TaTiCuO5 [P2_1/c] was studied in DFT-r2SCAN, where its calculated electronic band gap equals 1.42 eV. SnV3 [Pm-3n] was studied in DFT-r2SCAN, where its site magnetic moment (max.) equals 1.51 μ_B, its saturation magnetisation μ_0M_s equals 0.00 T, its magnitude of the spin polarization at the Fermi level equals 0.00 % and its E(lowest non-FM order) − E(FM) equals -56 meV per magnetic atom.